| Crystal | System | Method | Remark | Result |
|---|---|---|---|---|
| initially bare Si(100), with buckled dimers (p(2×2)), then modified (added Cl: 6.8 per nm²) | recoil ejection of Cl from the surface, kick along the outward normal to the Cl atom, which has 1 Cl-Si bond to the surface and is outermost, 1.18 nm² cell at 0 K, one trajectory after a recoil of 5.109 eV | r2SCAN molecular dynamics | - | restoring force on Cl at 10.13 fs 2.74 eV/Å; restoring force on Cl at 22.52 fs 2.40 eV/Å; restoring force on Cl at 38.03 fs 1.89 eV/Å; restoring force on Cl at 58.63 fs 1.01 eV/Å; restoring force on Cl at 82.47 fs 0.36 eV/Å |
| Si0.5Ge0.5(100)-(2×1):Cl surface with one Cl bonded to each dimer atom | recoil ejection of Cl from the surface, kick 25° from the outward normal at a random open azimuth to the Cl atom, which has 1 Cl-Ge bond to the surface and is outermost, 1.22 nm² cell at 0 K, one trajectory after a recoil of 4.577 eV | r2SCAN molecular dynamics | - | restoring force on Cl at 12.35 fs 2.37 eV/Å; restoring force on Cl at 27.36 fs 2.01 eV/Å; restoring force on Cl at 45.75 fs 1.36 eV/Å; restoring force on Cl at 72.04 fs 0.46 eV/Å; restoring force on Cl at 102.73 fs 0.15 eV/Å; restoring force on Cl at 142.47 fs 0.08 eV/Å |
| initially clean W(110) with 7.1 Cl atoms added per nm² | recoil ejection of Cl from the surface, single trajectory, topmost Cl bonded to 3 W atoms of the slab and given 4.3 eV of kinetic energy along the outward normal, 0.85 nm² supercell, T = 0 K | r2SCAN molecular dynamics | the fragment may still share charge with the slab where its flight was stopped | restoring force on Cl at 10.65 fs 1.81 eV/Å; restoring force on Cl at 23.43 fs 1.70 eV/Å; restoring force on Cl at 38.42 fs 1.30 eV/Å; restoring force on Cl at 53.03 fs 0.90 eV/Å; restoring force on Cl at 73.34 fs 0.54 eV/Å; restoring force on Cl at 96.33 fs 0.22 eV/Å |